{"formula": "an O vacancy near the interface of SiO2 on the polar faces of 4H-SiC", "case": "0.9 Å into the amorphous SiO2 from interface 1, the Si face, (0001), of 4H-SiC against SiO2, total charge 0, reaction: Si-Si + H2O → Si-OH + H-Si", "xc": "r2SCAN+rVV10 + transition-state theory with a kT/h prefactor", "remark": "one path at one site in one model; the bonds that change differ from those named; an end point may not be fully relaxed; more than one step, with one saddle converged; not checked against measurements", "log10(kf/s⁻¹) with zero-point energy correction at 125 °C": -9.6, "log10(kf/s⁻¹) with zero-point energy correction at 400 °C": -0.2, "zero-point-corrected log10 of the reverse reaction rate in s⁻¹ at 125 °C": -12.9, "zero-point-corrected log10 of the reverse reaction rate in s⁻¹ at 400 °C": -2.1}
{"formula": "Si dangling bond (back-bonded to two Ge and one O) near the HfO2/SiO2/Si0.75Ge0.25(001) interface with Si0.75Ge0.25 strained to Si", "case": "0.4 Å into the Si0.75Ge0.25 from interface 4, the lower (001) face of Si0.75Ge0.25 against SiO2, total charge 0, reaction: Si-H + NH3 → Si-NH2 + H2", "xc": "HISS + transition-state theory with a kT/h prefactor", "remark": "one path at one site in one model; the molecule starts bonded to another atom; not checked against measurements", "log10(kf/s⁻¹) with zero-point energy correction at 125 °C": -21.9, "log10(kf/s⁻¹) with zero-point energy correction at 400 °C": -7.5}
{"formula": "a Si dangling bond (backed by three O) near the interface of SiO2 on Si(001) (model 2)", "case": "2.6 Å into the amorphous SiO2 from interface 1, total charge 0, reaction: Si-H + H2O → Si-OH + H2", "xc": "RPBE + transition-state theory with a kT/h prefactor", "remark": "one path at one site in one model; not checked against measurements", "log10(kf/s⁻¹) with zero-point energy correction at 125 °C": -12.7, "log10(kf/s⁻¹) with zero-point energy correction at 400 °C": -2.0}
{"formula": "missing O atom near the interface of amorphous HfO2 with amorphous InGaZn4O7", "case": "6.6 Å into the amorphous InGaZn4O7 from interface 2, total charge +2, reaction: H in the O vacancy + H on a nearby anion → the vacancy + H2", "xc": "r2SCAN + transition-state theory with a kT/h prefactor", "remark": "one path at one site in one model; not checked against measurements", "log10(kf/s⁻¹) with zero-point energy correction at 125 °C": -6.7, "log10(kf/s⁻¹) with zero-point energy correction at 400 °C": 1.6, "zero-point-corrected log10 of the reverse reaction rate in s⁻¹ at 125 °C": 1.2, "zero-point-corrected log10 of the reverse reaction rate in s⁻¹ at 400 °C": 6.2}
{"formula": "near-interface Si dangling bond (back bonds: 2 N, 1 O) in Si4O5N2 on Si(001)", "case": "1.9 Å into the amorphous Si4O5N2 from interface 1, total charge 0, reaction: Si• + HF → Si-F + H", "xc": "r2SCAN+rVV10 + transition-state theory with a kT/h prefactor", "remark": "one path at one site in one model; the bonds that change differ from those named; the released atom ends up bonded, not free; may include a change elsewhere in the stack; not checked against measurements", "log10(kf/s⁻¹) with zero-point energy correction at 125 °C": 2.6, "log10(kf/s⁻¹) with zero-point energy correction at 400 °C": 7.1}
{"formula": "As dangling bond with one As, one Ga and one In back-bond near the Al2O3/As-terminated In0.5Ga0.5As(001) interface", "case": "1.4 Å into the In0.5Ga0.5As from interface 2, the lower As-terminated (001) face of In0.5Ga0.5As against Al2O3, total charge 0, reaction: As-H → bare As + H in a nearby bond", "xc": "RPBE + transition-state theory with a kT/h prefactor", "remark": "one path at one site in one model; the bonds that change differ from those named; the reactants have a lower arrangement; not checked against measurements", "log10(kf/s⁻¹) with zero-point energy correction at 125 °C": 8.3, "log10(kf/s⁻¹) with zero-point energy correction at 400 °C": 10.4}
{"formula": "SiO2 on Si0.75Ge0.25(001) with the in-plane lattice parameter of the Si0.75Ge0.25 fixed to that of Si", "case": "Si dangling bond (backed by two Si and one Ge, a model of the Pb1 centre) near the interface, 1.0 Å into the Si0.75Ge0.25 from interface 1, total charge 0, reaction: Si-H → bare Si + H in a nearby bond", "xc": "HSE06 + transition-state theory with a kT/h prefactor", "remark": "one path at one site in one model; this method missed its lab check", "log10(kf/s⁻¹) with zero-point energy correction at 125 °C": -20.1, "log10(kf/s⁻¹) with zero-point energy correction at 400 °C": -6.4, "zero-point-corrected log10 of the reverse reaction rate in s⁻¹ at 125 °C": 5.7, "zero-point-corrected log10 of the reverse reaction rate in s⁻¹ at 400 °C": 8.9}
{"formula": "missing O atom near the interface of amorphous HfO2 with amorphous InGa3Zn2O8", "case": "2.0 Å into the amorphous HfO2 from interface 2, total charge +2, reaction: H in the O vacancy + H on a nearby anion → the vacancy + H2", "xc": "HSE06 + transition-state theory with a kT/h prefactor", "remark": "one path at one site in one model; the reactants have a lower arrangement; not checked against measurements", "log10(kf/s⁻¹) with zero-point energy correction at 125 °C": 2.3, "log10(kf/s⁻¹) with zero-point energy correction at 400 °C": 6.9}
{"formula": "Ge dangling bond back-bonded to three O atoms near the GeO2/Ge(001) interface", "case": "3.7 Å into the amorphous GeO2 from interface 2, total charge 0, reaction: Ge-H + HF → Ge-F + H2", "xc": "r2SCAN+rVV10 + transition-state theory with a kT/h prefactor", "remark": "one path at one site in one model; not checked against measurements", "log10(kf/s⁻¹) with zero-point energy correction at 125 °C": -8.6, "log10(kf/s⁻¹) with zero-point energy correction at 400 °C": 0.4, "zero-point-corrected log10 of the reverse reaction rate in s⁻¹ at 125 °C": -9.4, "zero-point-corrected log10 of the reverse reaction rate in s⁻¹ at 400 °C": 0.0}
{"formula": "regular O atom near the a-Al2O3/a-InGaZn4O7 interface", "case": "2.6 Å into the amorphous InGaZn4O7 from interface 2, total charge +1, reaction: O-H → H on another O, sought towards the channel's middle", "xc": "r2SCAN + transition-state theory with a kT/h prefactor", "remark": "one path at one site in one model; not checked against measurements", "log10(kf/s⁻¹) with zero-point energy correction at 125 °C": 0.8, "log10(kf/s⁻¹) with zero-point energy correction at 400 °C": 6.0, "zero-point-corrected log10 of the reverse reaction rate in s⁻¹ at 125 °C": 2.6, "zero-point-corrected log10 of the reverse reaction rate in s⁻¹ at 400 °C": 7.1}
{"formula": "missing O atom near the interface of amorphous Al2O3 with amorphous InGa3Zn2O8", "case": "1.1 Å into the amorphous InGa3Zn2O8 from interface 1, total charge +1, reaction: H in the O vacancy → the vacancy + H on a nearby anion", "xc": "r2SCAN + transition-state theory with a kT/h prefactor", "remark": "one path at one site in one model; not checked against measurements", "log10(kf/s⁻¹) with zero-point energy correction at 125 °C": -2.7, "log10(kf/s⁻¹) with zero-point energy correction at 400 °C": 3.9, "zero-point-corrected log10 of the reverse reaction rate in s⁻¹ at 125 °C": 6.4, "zero-point-corrected log10 of the reverse reaction rate in s⁻¹ at 400 °C": 9.3}
{"formula": "a Si dangling bond (backed by three Si) near the interface of Al2O3 on Si(001)", "case": "0.9 Å into the Si from interface 1, the upper (001) face of Si against Al2O3, total charge 0, reaction: Si-H + H2O → Si-OH + H2", "xc": "r2SCAN + transition-state theory with a kT/h prefactor", "remark": "one path at one site in one model; a route with other bond changes is lower; not checked against measurements", "log10(kf/s⁻¹) with zero-point energy correction at 125 °C": -5.5, "log10(kf/s⁻¹) with zero-point energy correction at 400 °C": 2.2, "zero-point-corrected log10 of the reverse reaction rate in s⁻¹ at 125 °C": -10.8, "zero-point-corrected log10 of the reverse reaction rate in s⁻¹ at 400 °C": -0.9}
{"formula": "missing O atom near the interface of amorphous HfO2 with amorphous In2O3", "case": "0.5 Å into the amorphous In2O3 from interface 2, total charge +1, reaction: H in the O vacancy → the vacancy + H on a nearby anion", "xc": "HISS + transition-state theory with a kT/h prefactor", "remark": "one path at one site in one model; an end point may not be fully relaxed; may include a change elsewhere in the stack; not checked against measurements", "log10(kf/s⁻¹) with zero-point energy correction at 125 °C": -1.3, "log10(kf/s⁻¹) with zero-point energy correction at 400 °C": 4.7}
{"formula": "C dangling bond (backed by three C) near the interface of SiO2 on diamond(111)", "case": "0.7 Å into the diamond from interface 1, total charge 0, reaction: C• + H2 → C-H + H", "xc": "r2SCAN + transition-state theory with a kT/h prefactor", "remark": "one path at one site in one model; not checked against measurements", "log10(kf/s⁻¹) with zero-point energy correction at 125 °C": 5.8, "log10(kf/s⁻¹) with zero-point energy correction at 400 °C": 8.9, "zero-point-corrected log10 of the reverse reaction rate in s⁻¹ at 125 °C": 7.8, "zero-point-corrected log10 of the reverse reaction rate in s⁻¹ at 400 °C": 10.1}
{"formula": "dangling bond on an N atom bonded to two Si, near Si3N4/polar-GaN interfaces", "case": "2.4 Å into the amorphous Si3N4 from interface 2, the N face, (000-1), of GaN against Si3N4, total charge 0, reaction: N• + H2 → N-H + H", "xc": "HISS + transition-state theory with a kT/h prefactor", "remark": "one path at one site in one model; the released atom ends up bonded, not free; not checked against measurements", "log10(kf/s⁻¹) with zero-point energy correction at 125 °C": 1.5, "log10(kf/s⁻¹) with zero-point energy correction at 400 °C": 6.4}
{"formula": "interfacial Ge dangling bond (Si₂Ge back-bonds) at SiO2 on unstrained Si0.25Ge0.75(001)", "case": "0.9 Å into the Si0.25Ge0.75 from interface 1, total charge +1, reaction: Ge-H + H on an anion → bare Ge + H2", "xc": "HISS + transition-state theory with a kT/h prefactor", "remark": "one path at one site in one model; the reactants have a lower arrangement; the same calculation in HSE06 missed its lab check", "log10(kf/s⁻¹) with zero-point energy correction at 125 °C": 9.3, "log10(kf/s⁻¹) with zero-point energy correction at 400 °C": 11.0}
{"formula": "O vacancy near the interface of orthorhombic Hf0.5Zr0.5O2(100) on amorphous SiO2", "case": "5.0 Å into the amorphous SiO2 from interface 1, total charge +1, reaction: Si-H-Si → Si-Si + H on a nearby anion", "xc": "HISS + transition-state theory with a kT/h prefactor", "remark": "one path at one site in one model; not checked against measurements", "log10(kf/s⁻¹) with zero-point energy correction at 125 °C": -7.6, "log10(kf/s⁻¹) with zero-point energy correction at 400 °C": 1.0}
{"formula": "pristine Zn–O bond near the a-SiO2/a-InGaZnO4 interface (structural model 2)", "case": "0.1 Å into the amorphous SiO2 from interface 1, total charge 0, reaction: Zn-O + HF → Zn-F + H-O", "xc": "HSE06 + transition-state theory with a kT/h prefactor", "remark": "one path at one site in one model; an end point may not be fully relaxed; may include a change elsewhere in the stack; not checked against measurements", "log10(kf/s⁻¹) with zero-point energy correction at 125 °C": 6.1, "log10(kf/s⁻¹) with zero-point energy correction at 400 °C": 9.1, "zero-point-corrected log10 of the reverse reaction rate in s⁻¹ at 125 °C": 0.8, "zero-point-corrected log10 of the reverse reaction rate in s⁻¹ at 400 °C": 6.0}
{"formula": "As_2O≡Ga• centre near the interface of Al2O3 on Ga-terminated GaAs(001)", "case": "0.8 Å into the GaAs from interface 1, the upper cation-terminated (001) face of GaAs against Al2O3, total charge 0, reaction: Ga-H → H in one of that atom's back bonds", "xc": "RPBE + transition-state theory with a kT/h prefactor", "remark": "one path at one site in one model; not checked against measurements", "log10(kf/s⁻¹) with zero-point energy correction at 125 °C": -6.7, "log10(kf/s⁻¹) with zero-point energy correction at 400 °C": 1.5, "zero-point-corrected log10 of the reverse reaction rate in s⁻¹ at 125 °C": 9.4, "zero-point-corrected log10 of the reverse reaction rate in s⁻¹ at 400 °C": 11.1}
{"formula": "an S vacancy near the interface of amorphous HfO2 on monolayer MoS2", "case": "1.5 Å into the monolayer MoS2 from interface 1, total charge +1, reaction: H in the S vacancy → the vacancy + H on a nearby anion", "xc": "HSE06+D3(BJ) + transition-state theory with a kT/h prefactor", "remark": "one path at one site in one model; not checked against measurements", "log10(kf/s⁻¹) with zero-point energy correction at 125 °C": -6.6, "log10(kf/s⁻¹) with zero-point energy correction at 400 °C": 1.6}
{"formula": "an S vacancy near the interface of amorphous SiO2 on monolayer MoS2", "case": "1.5 Å into the monolayer MoS2 from interface 1, total charge 0, reaction: the S vacancy + H2 → 2 H on its cations", "xc": "RPBE + transition-state theory with a kT/h prefactor", "remark": "one path at one site in one model; not checked against measurements", "log10(kf/s⁻¹) with zero-point energy correction at 125 °C": 0.3, "log10(kf/s⁻¹) with zero-point energy correction at 400 °C": 5.7, "zero-point-corrected log10 of the reverse reaction rate in s⁻¹ at 125 °C": 2.9, "zero-point-corrected log10 of the reverse reaction rate in s⁻¹ at 400 °C": 7.2}
{"formula": "ordinary In–O bond in the vicinity of the interface of amorphous Al2O3 on amorphous In3GaZn2O8", "case": "1.7 Å into the amorphous In3GaZn2O8 from interface 1, total charge 0, reaction: among the atoms of In-O + HF, a step that breaks In-O, Zn-O, O-Al and O-H and forms Ga-F, In-O, In-O and O-H", "xc": "RPBE + transition-state theory with a kT/h prefactor", "remark": "one path at one site in one model; a more direct path may be much lower; not checked against measurements", "log10(kf/s⁻¹) with zero-point energy correction at 125 °C": 0.9, "log10(kf/s⁻¹) with zero-point energy correction at 400 °C": 6.1, "zero-point-corrected log10 of the reverse reaction rate in s⁻¹ at 125 °C": -7.2, "zero-point-corrected log10 of the reverse reaction rate in s⁻¹ at 400 °C": 1.2}
{"formula": "an O vacancy near the interface of amorphous HfO2 on amorphous In3GaZn2O8", "case": "2.9 Å into the amorphous In3GaZn2O8 from interface 1, total charge 0, reaction: the O vacancy + H2 → 2 H on its cations", "xc": "HSE06 + transition-state theory with a kT/h prefactor", "remark": "one path at one site in one model; the reactants have a lower arrangement; not checked against measurements", "log10(kf/s⁻¹) with zero-point energy correction at 125 °C": -0.4, "log10(kf/s⁻¹) with zero-point energy correction at 400 °C": 5.2}
{"formula": "regular O atom near the a-HfO2/a-InGaZnO4 interface", "case": "1.8 Å into the amorphous HfO2 from interface 2, total charge +1, reaction: O-H → H on another O, sought towards the channel's middle", "xc": "HSE06 + transition-state theory with a kT/h prefactor", "remark": "one path at one site in one model; not checked against measurements", "log10(kf/s⁻¹) with zero-point energy correction at 125 °C": 3.9, "log10(kf/s⁻¹) with zero-point energy correction at 400 °C": 7.8}